First-principles data

When an additional F atom in a-Ta₄N (single cell, highest saddle point on the lowest-barrier percolation path, Ta neighbors at 1.99, 2.02 and 2.07 Å, no ZPE correction) is calculated with RPBE on rescaled r²SCAN geometries (remark: not checked against measurements; a most stable site has a host atom moved to another place, and a lower one may have been missed; for H in metallic glasses such barriers are mostly above the measured ones; a learned potential made the glass), the activation energy of diffusion is 2.09 eV.
When an extra He atom in amorphous Ru50Ta50 (mean over cells, without zero-point energy) is calculated with DFT-r2SCAN (remark: not checked against measurements; a site's energy may be too low, if the glass itself settled; for H in metallic glasses such barriers are mostly above the measured ones; a learned potential made the glass), the activation energy of diffusion is 1.44 eV.
We ran PBEsol on rescaled r²SCAN geometries on an extra F atom in amorphous Hf41Si11N48 (in one cell, at the highest saddle of the easiest endless path, with nearby atoms Hf 2.12, Hf 2.12, Hf 2.20, N 2.40 Å away, without zero-point energy) (remark: not checked against measurements; a most stable site has a host atom moved to another place, and a lower one may have been missed; for H in metallic glasses such barriers are mostly above the measured ones; a learned potential made the glass) and found that its activation energy of diffusion is 2.33 eV.
We ran DFT-r2SCAN on an additional Cl atom in a-Ta₅₀N₃₂O₁₈ (in one cell, at the highest saddle of the easiest endless path, with nearby atoms Ta 2.30, Ta 2.33, Ta 2.45, N 2.48, N 2.62, Ta 2.65, Ta 2.90 Å away, without zero-point energy) (remark: not checked against measurements; a cell of the glass isn't fully settled; the settled glass's own saddles weren't calculated, which makes the barrier unsure; a most stable site has a host atom moved to another place, and a lower one may have been missed; an unconverged hop may be higher; for H in metallic glasses such barriers are mostly above the measured ones; a learned potential made the glass) and found that its activation energy of diffusion is 5.53 eV.